Simulation summary

Within DFT (r2SCAN), Ba<sub>3</sub>Er<sub>2</sub>O<sub>5</sub>Te in P4/mmm, tetragonal is found to have a density of 6.96 g/cm³ and an energy above competing phases of 7 meV/atom. Within DFT (r2SCAN), Y<sub>2</sub>Cu<sub>3</sub> in Cmcm, orthorhombic is found to have a density of 6.24 g/cm³, an energy above competing phases of 16 meV/atom, a cohesive energy of 4.21 eV/atom and a states at Fermi level of 0.60 per eV per atom. Within r2SCAN+rVV10, RaTaSe<sub>3</sub> (11-20) in P6<sub>3</sub>/mmc, hexagonal is found to have a surface energy of 0.48 J/m². Within DFT (r2SCAN), Ti<sub>2</sub>VNi<sub>12</sub>Al in P-6m2, hexagonal is found to have a shear modulus of 108 GPa and a Young's modulus of 277 GPa. Within r2SCAN+rVV10, Pb<sub>8</sub>Sn<sub>7</sub>IrTe<sub>16</sub> in Cm, monoclinic is found to have a density of 7.59 g/cm³, an energy above competing phases of 97 meV/atom, a cohesive energy of 3.33 eV/atom and a states at Fermi level of 0.19 per eV per atom. Within r2SCAN+rVV10, CdGaSbS in R3m, rhombohedral is found to have a calculated band gap of 0.52 eV. Within the study of adsorption in HSE06 (starting from r2SCAN+rVV10's structures), Zn<sub>3</sub>BeTe<sub>4</sub> (102) in I-42m, tetragonal is found to have an adsorption energy of O by HSE06 of 0.91 eV, an adsorption energy of S by HSE06 of 0.50 eV and an adsorption energy of O less that of S by HSE06 of 0.41 eV. Cu2CdSiSe4 in Pmn21 was studied in an optimally tuned hybrid (PBE-based), where its tuned share of exact exchange at short range equals 26.6 % and its spread of the Wannier function that it's tuned on equals 4.30 Å². Within r2SCAN+rVV10, AlCl3 in C2/m, No. 12 is found to have a barrier to sliding of 0.83 meV/Å². SrGaN in P4/nmm, tetragonal was studied in DFT (r2SCAN), where its bulk modulus equals 64 GPa. Within DFT (r2SCAN), Fe<sub>3</sub>GaGe<sub>2</sub> (10-10) in P6/mmm, hexagonal is found to have a work function of 4.53 eV. Within DFT (r2SCAN), IrCuAl<sub>2</sub> in Cmme, orthorhombic is found to have a density of 9.68 g/cm³, an energy above competing phases of -39 meV/atom, a cohesive energy of 5.27 eV/atom and a states at Fermi level of 0.08 per eV per atom. Within r2SCAN, against HSE06's band edges, N in an interstitial position in CuZn<sub>2</sub>AlSe<sub>4</sub> in I-42m, tetragonal is found to have a defect's donor level, below the conduction-band bottom of 1.82 eV, a defect's acceptor level, above the valence-band top of 1.26 eV and a defect's deepest level, from the nearer band edge of 0.98 eV. Within DFT (r2SCAN), NaTmMo<sub>2</sub>O<sub>8</sub> in P4/nnc, tetragonal is found to have a density of 5.68 g/cm³ and an energy above competing phases of 25 meV/atom. NaSr4B3N6 in Im-3m was studied in hybrid DFT (HSE06), where its calculated least direct gap equals 4.00 eV and its calculated band gap with spin-orbit coupling equals 3.10 eV. The (0001) surface of Ce2NiRh3 in R-3m was studied in DFT (r2SCAN), where its work function equals 2.81 eV.